monoclinic SrPb2I6 [C2/m]
functional: r²SCAN+rVV10
energy above hull: 6 meV/atom
cohesive energy: 3.00 eV/atom
density: 5.35 g/cm³
formation energy with spin-orbit coupling: -1.065 eV/atom

Li2TaNbSe4 [P-6m2]
functional: DFT-r2SCAN
quadrupole coupling size (Ta): 612 MHz
highest NQR line (Ta): 131 MHz
field gradient Vzz (Nb): -3.21 ×10²¹ V/m²
field gradient's asymmetry (Nb): 0.00
quadrupole coupling size (Nb): 24.8 MHz
highest NQR line (Nb): 4.14 MHz

tetragonal Pt5SnGe [P4/mmm]
functional: DFT-r2SCAN
resistivity times mean free path along worst axis: 44.2 ×10⁻¹⁶ Ω m²

Hg4MnTe5 [I-4]
functional: r²SCAN+rVV10
electron mass (in the ab plane): 0.047 m_e
electron mass (along c): 0.049 m_e

rhombohedral Li4Sc3PuSe8 [R-3m]
functional: DFT-HSE06
computed band gap: 1.55 eV

triclinic C16H22N2O20P4Zn3 [P-1]
functional: r²SCAN+rVV10
nearest neighbours (Zn–O): 1.92 Å

rhombohedral BaCo(SeO4)2 [R-3]
functional: r²SCAN+U shifted to the HSE06 gap
refractive index at long wavelengths: 1.82
electronic permittivity: 3.32
refractive index at 589 nm: 1.85
birefringence at long wavelengths: 0.056
birefringence at 589 nm: 0.060
Abbe number: 42

tetragonal BaGe3 [I4/mmm]
functional: DFT-r2SCAN
permittivity at 633 nm (ε1): -2.1
permittivity at 633 nm (ε2): 14

tetragonal VNi6Zn [P4/mmm]
functional: DFT-r2SCAN
net moment: 0.07 μB/atom

Ca3Pd4Sb4 [Immm]
functional: DFT-r2SCAN
elastic constant (C11): 135 GPa
elastic constant (C12): 54.1 GPa
elastic constant (C13): 51.1 GPa
elastic constant (C22): 154 GPa
elastic constant (C23): 54.9 GPa
elastic constant (C33): 143 GPa

Ti5Si [R32]
functional: DFT-r2SCAN
resistivity times mean free path along worst axis: 24.1 ×10⁻¹⁶ Ω m²

monoclinic IrSeI [C2/m]
functional: r²SCAN+rVV10
mean electron mass: 0.47 m_e

CrMnPt14 [P4/mmm]
functional: DFT-r2SCAN
mean Bader charge (Cr): 1.22 e
mean Bader charge (Mn): 1.14 e
mean Bader charge (Pt): -0.17 e

RbPSe3 [P3121]
functional: r²SCAN+rVV10
gap slope with pressure: -92.1 meV/GPa
computed gap slope with log volume: 1.61 eV
computed least direct gap slope with log volume: 1.76 eV
hydrostatic bulk modulus: 17.4 GPa

orthorhombic YMg7Ag5 [Imm2]
functional: DFT-r2SCAN
field gradient Vzz (Y): 0.54 ×10²¹ V/m²
field gradient's asymmetry (Y): 0.65

monoclinic K2PbZrTe4 [P2/m]
functional: r²SCAN+rVV10
electrons per atom (filled shells, Te 5s): 1.8
band centre from the valence band top (filled shells, Te 5s): -10.74 eV
electrons per atom (filled shells, Te 5p): 4.7
band centre from the valence band top (filled shells, Te 5p): -2.19 eV